DFT results

| crystal | symmetry | method | result |
|---|---|---|---|
| tetragonal Hf2Rh2Cu2InAl | #115 | r2SCAN | unscreened Drude plasma frequency ħω_p 4.17 eV; energy of the lowest-lying plasmon 14.02 eV; solar absorptance of an opaque sample 47 %; T_lum (film thickness 10 nm) 42 %; hyperbolic window width 0.00 eV; average interband contribution to Im(ε) in the 800–2500 nm range 25 |
| tetragonal CaNi2Ga2B | #123 | r2SCAN | unscreened Drude plasma frequency ħω_p 4.64 eV; lowest bare plasma energy over all polarisations 3.27 eV; energy of the lowest-lying plasmon 14.61 eV; solar absorptance of an opaque sample 45 %; T_lum (film thickness 10 nm) 34 %; hyperbolic window width 0.00 eV |
| tetragonal LaZrSb | #129 | r2SCAN+rVV10 | unscreened Drude plasma frequency ħω_p 3.12 eV; lowest bare plasma energy over all polarisations 1.75 eV; energy of the lowest-lying plasmon 14.47 eV; solar absorptance of an opaque sample 53 %; T_lum (film thickness 10 nm) 35 %; hyperbolic window width 0.00 eV |
| LaYGaAl | Amm2 | r2SCAN | unscreened Drude plasma frequency ħω_p 2.27 eV; lowest bare plasma energy over all polarisations 1.98 eV; energy of the lowest-lying plasmon 12.60 eV; solar absorptance of an opaque sample 49 %; T_lum (film thickness 10 nm) 28 %; hyperbolic window width 0.00 eV |
| orthorhombic CaAg4Al | #65 | r2SCAN | unscreened Drude plasma frequency ħω_p 6.66 eV; lowest bare plasma energy over all polarisations 5.38 eV; energy of the lowest-lying plasmon 7.70 eV; −ε_1/ε_2 at 633 nm 1.7; solar absorptance of an opaque sample 22 %; T_lum (film thickness 10 nm) 45 % |
| orthorhombic Mg2Rh3Si | #65 | r2SCAN | unscreened Drude plasma frequency ħω_p 4.73 eV; lowest bare plasma energy over all polarisations 4.44 eV; energy of the lowest-lying plasmon 18.42 eV; −ε_1/ε_2 at 633 nm 0.11; solar absorptance of an opaque sample 43 %; T_lum (film thickness 10 nm) 27 % |
| orthorhombic SrCuSn2 | #63 | r2SCAN | unscreened Drude plasma frequency ħω_p 4.71 eV; lowest bare plasma energy over all polarisations 2.45 eV; energy of the lowest-lying plasmon 12.06 eV; solar absorptance of an opaque sample 45 %; T_lum (film thickness 10 nm) 29 %; hyperbolic window width 0.00 eV |
| monoclinic BiSc6Se2S3 | #12 | r2SCAN | unscreened Drude plasma frequency ħω_p 3.12 eV; lowest bare plasma energy over all polarisations 2.27 eV; energy of the lowest-lying plasmon 18.33 eV; −ε_1/ε_2 at 633 nm 0.06; solar absorptance of an opaque sample 51 %; T_lum (film thickness 10 nm) 46 % |
| tetragonal ScRhIn4Ga | #123 | r2SCAN | unscreened Drude plasma frequency ħω_p 4.94 eV; lowest bare plasma energy over all polarisations 4.20 eV; energy of the lowest-lying plasmon 12.71 eV; −ε_1/ε_2 at 633 nm 0.20; solar absorptance of an opaque sample 39 %; T_lum (film thickness 10 nm) 20 % |
| Ta4AuZnC2 | P-6m2 | r2SCAN | unscreened Drude plasma frequency ħω_p 3.75 eV; lowest bare plasma energy over all polarisations 3.54 eV; energy of the lowest-lying plasmon 19.34 eV; solar absorptance of an opaque sample 45 %; T_lum (film thickness 10 nm) 25 %; hyperbolic window width 0.00 eV |
| Ca2Ag2Ga | Immm | r2SCAN | unscreened Drude plasma frequency ħω_p 4.47 eV; lowest bare plasma energy over all polarisations 2.90 eV; energy of the lowest-lying plasmon 3.18 eV; transparency bandwidth above the plasmon resonance 0.00 eV; −ε_1/ε_2 at 633 nm 1.2; solar absorptance of an opaque sample 30 % |
| tetragonal YPt2GaSi | #129 | r2SCAN | unscreened Drude plasma frequency ħω_p 4.98 eV; lowest bare plasma energy over all polarisations 3.50 eV; energy of the lowest-lying plasmon 15.60 eV; −ε_1/ε_2 at 633 nm 0.58; solar absorptance of an opaque sample 39 %; T_lum (film thickness 10 nm) 41 % |